Calculated properties

Task: estimate the DFT (PBEsol) result for In_Ta at the 1/2⟨111⟩ screw dislocation in Ta in Im3̄m (b = 1/2⟨111⟩, line direction ⟨111⟩, defect spacing of 8.5 Å along the line).
Answer: dNN(In) in the bulk 2.89 Å and q_Löwdin(In), bulk -0.74 e